DFT results

- InBiS3 [#62]: r2SCAN+rVV10 net magnetic moment μ 0.0 μ_B/atom